| formula | symmetry | system | method | density of states within about 0.2 eV of the Fermi energy [states/eV per atom] | strain energy per atom [meV/atom] | mean in-plane stress σ∥ (positive = tensile) [GPa] |
|---|---|---|---|---|---|---|
| ZrNbAl4 | F-43m | +0.5% biaxial strain in the (001) plane | HSE06 | 0.351 | 0.778 | 1.511 |